Calculated properties

monoclinic Na2ThPbSeS3 [Pm, monoclinic] was studied in HSE06, where its incompressibility equals 38 GPa. tetragonal In2SbBi [I-42d, tetragonal] was studied in r²SCAN, where its incompressibility equals 40 GPa. trigonal Zr2TiNbN4 [P3m1, trigonal] was studied in PET-OMat-S (machine-learned potential), where its incompressibility equals 250 GPa. HfZrAg2Cu2Al2 [P-4m2] was studied in PET-OMAD-S (machine-learned potential), where its incompressibility equals 125 GPa. Within HSE06, tetragonal Y3AuCu2 [P4/mmm, tetragonal] is found to have an incompressibility of 73 GPa. Within PET-OMat-S (machine-learned potential), rhombohedral In2Ga5P3Sb4 [R3m, rhombohedral] is found to have an incompressibility of 51 GPa. rhombohedral HgInBiSe [R3m, rhombohedral] was studied in PET-OMAD-S (machine-learned potential), where its incompressibility equals 38 GPa. Within PET-OMAD-S (machine-learned potential), Mg2InGa3O8 [R-3m] is found to have an incompressibility of 160 GPa. rhombohedral Hg5S3SeTe [R3m, rhombohedral] was studied in Stillinger-Weber (force field), where its incompressibility equals 58 GPa. tetragonal Li2InGaSe4 [I-4, tetragonal] was studied in PET-OMat-S+D3(BJ) (machine-learned potential), where its incompressibility equals 38 GPa. Within PBEsol, tetragonal ZrIr2Zn [P4/mmm, tetragonal] is found to have an incompressibility of 226 GPa. orthorhombic Ta2FeCoPd4 [Cmmm, orthorhombic] was studied in PET-OMat-S (machine-learned potential), where its incompressibility equals 169 GPa. Within PBEsol, trigonal Cs2ZrBr6 [P-3m1, trigonal] is found to have an incompressibility of 12 GPa. Within PBEsol, ZrMo5C6 [P4/mmm] is found to have an incompressibility of 332 GPa. Within PBEsol, trigonal RbCu3SSe [P3m1, trigonal] is found to have an incompressibility of 19 GPa. orthorhombic Sr3GeO [Imma, orthorhombic] was studied in PBEsol, where its incompressibility equals 50 GPa. tetragonal WCo2Al3 [P4/mmm, tetragonal] was studied in PBEsol, where its incompressibility equals 197 GPa. rhombohedral Pb4SnSe3Te2 [R3m, rhombohedral] was studied in GFN1-xTB (tight binding), where its incompressibility equals 97 GPa. monoclinic HfIn5Pt4 [C2/m, monoclinic] was studied in PBEsol, where its incompressibility equals 132 GPa. orthorhombic CaYC4 [Cmmm, orthorhombic] was studied in PET-OMat-S (machine-learned potential), where its incompressibility equals 84 GPa. orthorhombic Ti5Cu [Cmmm, orthorhombic] was studied in PBEsol, where its incompressibility equals 122 GPa. tetragonal MgCo2P2 [I4/mmm, tetragonal] was studied in HSE06, where its incompressibility equals 181 GPa. Within PET-MAD-S 1.6 (machine-learned potential), rhombohedral Pt4Ge4TeS3 [R3, rhombohedral] is found to have an incompressibility of 135 GPa. Within MACE-MPA-0 (machine-learned potential), monoclinic Ni8SnGe [C2/m, monoclinic] is found to have an incompressibility of 138 GPa.